DFT results

Formula, Space group, Case, Functional, Remark, Result, lab value
rutile SnO2, -, -, HSE, doubtful: it includes the strain energy of another functional's geometry, energy per atom referenced to the Pbca structure -56.31 meV/atom, -
Mo5WN3, No. 156, -, LDA, doubtful: it includes the strain energy of another functional's geometry, ΔEf -0.65 eV per atom, -
Ga4Ca3Si2, No. 12, +2% uniaxial strain along [100], GGA-PBEsol, -, electronic density of states near the Fermi level (within about 0.2 eV) 0.301 states/eV per atom; energy relative to the unstrained structure 1.915 meV/atom; uniaxial stress σ (positive in tension) 1.562 GPa, -
InPt4La, No. 65, -, PET-OMat-S (machine-learned potential), -, ΔEf -0.81 eV per atom, -
Ag4B4TeSSe6, No. 1, -, r²SCAN, -, ΔEf -0.12 eV per atom, -
NaCs3Te4, No. 71, +1.6% uniaxial strain along [001], GGA-PBEsol, -, volume 47.2 Å3/atom, -
C18H10S4, No. 2, at 6 GPa, PET-OMAD-S+D3(BJ) (machine-learned potential), -, volume 9.1 Å3/atom, -
rhombohedral FeLaO3, -, +1% uniaxial strain along [11-20], HSE, "doubtful: the cells may differ in a second way, such as a distortion that only some of them made, so their differences needn't come from the stated change", magnetization M 1.00 μB per atom, "unstrained FeLaO3 (orthorhombic perovskite, Pnma): saturation moment per atom = 0.0088 μB (single crystal, in a saturating field, weak ferromagnetic moment of canted antiferromagnet)"
Ne, No. 229, +2% biaxial strain in the (001) plane, r²SCAN+D3(BJ), doubtful: two programs disagree under rVV10, mh* (harmonic average over directions) 6.641 mₑ, -
Al6Ag2NiMo, No. 38, -1% uniaxial strain along [100], r²SCAN, -, longest Al–neighbour distance in the first coordination sphere 3.197 angstrom; average transverse strain 0.308 %, -
TaZrHfSe6, No. 146, -, PET-OMAD-S (machine-learned potential), doubtful: it includes the strain energy of another functional's geometry, ΔEf -1.14 eV per atom, -
Zn5S3Se2, No. 160, "-2.25% uniaxial strain along [0001], other dimensions held", r²SCAN, -, theoretical band gap 2.18 eV, -